r2SCAN gives CaMn3O4 [P6_3mc] a theoretical energy gap of 1.00 eV. HSE06 gives AlPO4 [Fddd] a theoretical energy gap of 7.42 eV. As measured, AlPO4 (phase not stated) has an optical gap of 8.1 eV. HSE06 gives BaAgCl4 [Cmc2_1] a theoretical energy gap of 0.00 eV. r2SCAN+rVV10 gives InTaS4 [P4_122] a theoretical energy gap of 0.29 eV. r2SCAN+rVV10 predicts that ordered Ge0.5Si0.5Se2 [I222] has a theoretical energy gap of 1.47 eV. HSE06 gives W2MoN6 [P-62m] a theoretical energy gap of 1.32 eV. HSE06 gives Cu2MgO4 [Fd-3m] a theoretical energy gap of 2.09 eV. r2SCAN gives TiRu3B2 [Pnma] (NSP calculation) a theoretical energy gap of 0.00 eV. PBEsol gives K2CoP [Amm2] a theoretical energy gap of 0.27 eV. r2SCAN predicts that VNiSi2 [Cmmm] has a theoretical energy gap of 0.00 eV. PBEsol gives CoPdGe [Pnma] a theoretical energy gap of 0.00 eV. SCAN gives CsKTe [P6_3] a theoretical energy gap of 2.58 eV. HSE06 predicts that Ag6Au2Te3S [R32] has a theoretical energy gap of 0.75 eV. HSE06 predicts that Al2W3N6 [Cm] has a theoretical energy gap of 1.06 eV. HSE06 gives Zn2AsI [I-42d] a theoretical energy gap of 2.14 eV. HSE06 gives Sr2Al2SiO7 [P-421m] a theoretical energy gap of 6.00 eV. Measurements on it find an optical gap of 5.72 eV (tetragonal, powder, host absorption edge, undoped, diffuse reflectance).